First-principles data

Q: What does r2SCAN+rVV10 give for Li adatom on freestanding pristine 1H-MoS2 monolayer, biaxially stretched by 6% (at its final position after adsorption) (remark: the spin state depends on the k-mesh)?
A: The Hirshfeld moment of Li is 0.00 μB and the net spin moment is 1 μB.